DFT results

[r²SCAN] Ni2SnSb (P-6m2), 121Sb Mössbauer spectrum: δ(Sb) relative to InSb = 0.88 mm/s, Sb quadrupole interaction eQV_zz = -3.79 mm/s, zz component of the Sb electric-field-gradient tensor in its principal axis system = 8.65 ×10²¹ V/m², Sb-site field-gradient asymmetry parameter = 0.00